DFT results

crystal, space group, system, method, result
hexagonal MnCoGe, P63/mmc, "Zn substituting for Mn, 1 in 12", BLYP, density of states within about 0.4 eV of the Fermi level 0.823 states/eV per atom; spin polarisation near the Fermi level -19.07 %; net spin moment of the cell 34.97 μB; largest spin moment on one atom 2.925 μB
CGeSiSn, "Pm, no. 6", -, r²SCAN+SOC, density of states within about 0.4 eV of the Fermi level 0.137 states/eV per atom
As2Au5Sn, "Immm, no. 71", -, DFT (PBEsol), density of states within about 0.4 eV of the Fermi level 0.388 states/eV per atom
SrLaRu2Ge2, P4mm, -, HSE06 hybrid DFT, density of states within about 0.4 eV of the Fermi level 0.517 states/eV per atom
AsBi2Zr6, "P31m, no. 157", "hafnium-on-zirconium substitution (Hf_Zr) (11-fold site), 1 in every 18 substituted", r²SCAN+SOC, density of states within about 0.4 eV of the Fermi level 0.756 states/eV per atom
WC-type MoN, "P-6m2, no. 187", "lanthanum-on-molybdenum substitution (La_Mo), with 12.5% lanthanum", r²SCAN+rVV10+SOC, density of states within about 0.4 eV of the Fermi level 0.459 states/eV per atom
CsCl-type AlCo, -, "germanium-on-aluminum substitution (Ge_Al), 1 in every 16 substituted", optB88-vdW, density of states within about 0.4 eV of the Fermi level 0.571 states/eV per atom
Hf2IrAl3, P63/mmc, -, r²SCAN+rVV10, density of states within about 0.4 eV of the Fermi level 0.746 states/eV per atom